r2SCAN run on polar Pca2₁ ZrO2 with anion-site N at 3.12% and charge-compensating O vacancies at 1.56% of the O sites, monodomain (001) epilayer, biaxial strain ε_∥ = -2%, Zr32O61N2 cell, longest lattice axis as 1, direction of P from the fluorite parent as 3 (remark: not checked against measurements) finished: stress-form piezoelectric constant (e31) = -0.69 C m⁻², stress-form piezoelectric constant (e32) = -1.72 C m⁻², stress-form piezoelectric constant (e15) = -0.02 C m⁻², stress-form piezoelectric constant (e24) = 0.83 C m⁻²
PBEsol run on polar orthorhombic (Pca21) Hf0.5Zr0.5O2 with V on 6.25% of the cation sites and N on 3.12% of the anion sites, stress-free, one quasi-random Hf15Zr15V2O62N2 cell, single domain, axis 1 the long one and 3 along the polarization as counted from fluorite (remark: not checked against measurements) finished: stress-form piezoelectric constant (e31) = -2.50 C m⁻², stress-form piezoelectric constant (e32) = -1.99 C m⁻², stress-form piezoelectric constant (e15) = -0.47 C m⁻², stress-form piezoelectric constant (e24) = 0.66 C m⁻²
r2SCAN+rVV10 run on polar orthorhombic ZrO2 (No. 29) with Y on 12.5% of cation sites, filling adjacent cation planes perpendicular to the b axis one after another, and compensating vacancies on 3.12% of O sites, fully relaxed Zr28Y4O62 supercell, single-domain, x_1 along the long axis and x_3 along P, with P referenced to fluorite (remark: not checked against measurements; the polar phase is strongly distorted) finished: stress-form piezoelectric constant (e31) = -0.27 C m⁻², stress-form piezoelectric constant (e32) = -1.09 C m⁻², stress-form piezoelectric constant (e15) = 0.07 C m⁻², stress-form piezoelectric constant (e24) = 0.85 C m⁻²
LDA run on polar orthorhombic (Pca21) Hf0.5Zr0.5O2 with Sc on 12.5% of the cation sites and compensating vacancies on 3.12% of the O sites, (001) thin film under -2% epitaxial strain, equal biaxial, one Hf14Zr14Sc4O62 SQS supercell, single-domain, Cartesian 1 along the longest lattice vector of the polar cell, 3 along +P with fluorite as the zero of polarization (remark: not checked against measurements; the polar phase is strongly distorted) finished: stress-form piezoelectric constant (e31) = 2.57 C m⁻², stress-form piezoelectric constant (e32) = -1.11 C m⁻², stress-form piezoelectric constant (e15) = 0.58 C m⁻², stress-form piezoelectric constant (e24) = 1.27 C m⁻²